Calculated properties

At the rev-vdW-DF2 level, solid C7H16BN (SMILES [BH3-][N+]12CCC(CC1)CC2) (molecular solid, space group P213, 4 formula units in the primitive cell) shows a mean B-N bond length of 1.604 Å, a shortest intermolecular B-H contact of 2.86 Å, a shortest intermolecular H-H contact of 2.21 Å and a shortest intermolecular C-H contact of 2.95 Å.